Calculated properties

We ran PBE0-1/3 on a Cd-on-Ga substitution (CdGa) (4-fold site) in Ga$_2$Ca$_2$O$_5$ (Ima2) (12.5% Cd-doped) (remark: doubtful: the run may have ended in a false, metastable or unconverged electronic or spin state) and found that its theoretical largest energy gap near the Fermi level is 3.935 eV and its theoretical occupied-unoccupied gap is 0.000 eV.

We ran OFR2 on nickel monosilicide (Pmmn) and found that its density of states within about 0.4 eV of the Fermi energy is 0.277 states/eV per atom.